CaTiO2Te (11-20) surface (P3m1, trigonal), thickness t = 5.5 Å | r2SCAN meta-GGA (remark: doubtful: it includes the strain energy of another functional's geometry) | surface energy γ 0.38 J m⁻²
Fe2CoMn (110) surface (P4/mmm, tetragonal), thickness t = 3.9 Å | MEAM (force field) | surface energy γ 1.97 J m⁻²